Calculated properties

| crystal | symmetry | case | functional | remark | result | experiment |
|---|---|---|---|---|---|---|
| PbSnS2 | R3m | - | M05-2X | - | calculated largest energy gap near the Fermi level 2.860 eV; calculated gap between the highest occupied and lowest unoccupied levels 2.860 eV | PbSnS2 (Pnma): optical gap 1.05 eV |
| NbVN2 | P-6m2 | Sn_Nb center (site 2 of 2), substituted fraction x = 1/12 | hybrid DFT (HSE06) | - | ΔE_sub 6.24 eV | - |
| Mg2Au4AgZn | P4/mmm | neutral Ag-on-Au antisite, 32-atom cell | DFT (r2SCAN) | - | near-Fermi-level density of states (DOS, window half-width ≈ 0.4 eV) 0.262 states/eV per atom | - |
| Mg3Y4Bi | R-3m | (11-20) slab, 10.6 Å thin film | HSE12s | - | calculated energy gap 0.00 eV | - |
| Pb2HgF6 | Immm | (1 1 0) slab, 10.0 Å thin film | DFT (PBEsol) | - | surface energy σ 0.20 J/m^2 | - |
| SrCaI4 | P2/m | - | r2SCAN+D3(BJ)-ATM | - | calculated largest energy gap near the Fermi level 4.005 eV; calculated gap between the highest occupied and lowest unoccupied levels 4.005 eV | - |
| Hf5Co2Au | I4/mcm | - | SCAN+rVV10 | - | near-Fermi-level density of states (DOS, window half-width ≈ 0.4 eV) 0.873 states/eV per atom | - |
| D019 Ti3Sn | P63/mmc | Bi substituting for Sn, 1 in 6 | rev-vdW-DF2 | - | near-Fermi-level density of states (DOS, window half-width ≈ 0.4 eV) 1.281 states/eV per atom | - |
| HfSTe | P2/m | isolated sheet, 1-layer slab | HSE06+D3(BJ) | doubtful: it includes the strain energy of another functional's geometry | ΔEf -1.24 eV per atom | - |
| Ba2GeO2Te2 | P2_1/m | (0 1 0) slab, 9.6 Å thin film | hybrid DFT (HSE06) | - | calculated energy gap 2.08 eV | - |
| YFePdSi2 | I-4m2 | neutral V_Pd center, periodic cell with 25 atoms | hybrid DFT (HSE06) | - | near-Fermi-level density of states (DOS, window half-width ≈ 0.4 eV) 0.298 states/eV per atom | - |
| Nb13Au3 | Pmmm | - | hybrid DFT (HSE06) | - | near-Fermi-level density of states (DOS, window half-width ≈ 0.4 eV) 0.846 states/eV per atom | - |
| Sc2Rh4ZnGe | C2/m | - | hybrid DFT (HSE06) | doubtful: the average over energy may be far from the value at the Fermi level itself, and can even change the other way | near-Fermi-level density of states (DOS, window half-width ≈ 0.4 eV) 0.154 states/eV per atom | - |
| GdY2Zn6Al6 | Fmmm | - | hybrid DFT (HSE06) | - | ΔEf -0.44 eV per atom | - |
| Y5Ag | P4/mmm | (1 1 0) slab, 7.5 Å thin film | hybrid DFT (HSE06) | - | workfunction 2.79 eV | - |
| ZrTiPd | P4/mmm | - | PET-OMAD-S (machine-learned potential) | - | ΔEf -0.47 eV per atom | - |